Simulation summary

r2SCAN gives GeOsPa (Pnma) a volume of 18.7 Å³/atom. isotropic Eliashberg theory in r2SCAN predicts that LaB12 (Fm-3m) (spin-orbit: if heavy) has an isotropic Eliashberg Tc (r2SCAN, SOC-corrected where applicable) of 0.0 K. r2SCAN predicts that the (211) surface of Zr3NiAl2N (Fd-3m) (no spin) has a surface energy of 2.14 J m-2. r2SCAN predicts that wurtzite CdSe (P63mc) has a shear modulus of 15 GPa and a Young's modulus E of 41 GPa. Measurements on CdSe (P63mc) find a shear modulus of 15.3 GPa and a Young's modulus of 42 GPa. r2SCAN predicts that the (221) surface of AgGa3 (Pm-3m) has a workfunction of 4.35 eV. TASK gives TiO2-II (Pbcn) an excess of the minimum direct energy gap over Eg (DFT, TASK functional) of 0.01 eV. r2SCAN+rVV10 predicts that Bi8SeSn (R-3m) has a total magnetic moment per atom of 0.00 μ_B/atom. PBEsol, with HSE06's band energies predicts that SSeW (P-3m1) has a hole weighted mobility μw (mobility × DOS mass^(3/2)) of 200 cm2/V·s and a μh (basal plane) of 460 cm2/V·s. r2SCAN, of the electrons alone, at long wavelengths predicts that Bi2O5Te (C2/c) has a n of 2.285 and a birefringence of 0.078. Experiment gives Bi2O5Te (smirnite, Aem2) a refractive index of 2.46 (at 589 nm, greatest principal value). r2SCAN+rVV10 predicts that Er5Hg2Te2 (Cmce) (remark: 4f moments left out) has a maximum local moment m_max of 0.07 μ_B, a saturation magnetization of 0.04 T, a magnitude of the spin polarization at the Fermi level of 54 % and a lowest energy among non-FM spin configurations, referenced to FM of 5 meV per magnetic atom. r2SCAN predicts that BiMo2O8Rb (P2_1/c) has a bulk modulus B0 of 43 GPa. r2SCAN predicts that GaGe5Mn6Tm (Cmm2) has a shear modulus of 62 GPa and a Young's modulus E of 142 GPa. r2SCAN+U gives Ba5Cu7K7O12 (Amm2) a volume of 19.6 Å³/atom. AMSET without the carriers' screening of phonons (r2SCAN's bands fitted to HSE06's, with spin-orbit coupling) gives Sb2Zn (P2_1/c) (temperature: 300, bands: hse06, carriers: holes, doping: 19) an AMSET-calculated hole mobility μh at 300 K of 655 cm2/V·s, an AMSET hole mobility along the second-best axis at 300 K of 404 cm2/V·s, a POP share of the total hole scattering rate at 300 K (pure crystal) of 75 %, a hole POP scattering rate at 300 K (undoped crystal) of 8.0 per ps, an AMSET-calculated mobility at 300 K for a hole concentration of 10¹⁹ cm⁻³ of 276 cm2/V·s and a hole conductivity σp from AMSET (10¹⁹ holes/cm³, 300 K) of 443 S/cm. r2SCAN+U gives Sr3MnV2O8 (P21) a shear modulus of 73 GPa and a Young's modulus E of 187 GPa. r2SCAN predicts that Nb3O24Sc11 (P1) has a volume of 11.4 Å³/atom. DD-RSH-CAM with spin-orbit coupling gives Cl6SnTi (R3) a theoretical energy band gap of 2.62 eV. r2SCAN predicts that beta-B2O3 has a density ρ of 3.10 g/cm^3 and a cohesive energy Ec of 6.71 eV per atom. Measurements on B2O3 (Cmc21) find a density of 3.11 g/cm³ (B2O3-II). Measurements on B2O3 (phase not stated) find a cohesive energy of 6.5206 eV per atom (298 K, enthalpy of atomisation at 298.15 K). r2SCANh, of the electrons alone, at long wavelengths gives LiSr2Al(CN2)4 (Pban) a birefringence of 0.386 and a n of 1.815. r2SCAN+rVV10 predicts that the (211) surface of Bi3NaSe4 (Pm-3m) has a surface energy of 0.18 J m-2. DD-r2SCANH with spin-orbit coupling gives Ba2Ca2OSb2 (I4/mmm) an offset of the lowest direct gap above the band gap computed with DD-r²SCANH of 0.00 eV. derived from AMSET without the carriers' screening of phonons (r2SCAN's bands fitted to HSE06's, with spin-orbit coupling), and from the phonons' Boltzmann equation (r2SCAN) predicts that AlSb (F-43m) (temperature: 300) has an n-type zT_max at 600 K with κ_lat extrapolated from 300 K of 0.14. DD-r2SCANH with spin-orbit coupling predicts that Ag2Cs2Cu2TaTe8V (P2_1) has an offset of the lowest direct gap above the band gap computed with DD-r²SCANH of 0.18 eV. HSE06 gives CdSb2 (Pna2_1) a theoretical energy band gap of 1.23 eV.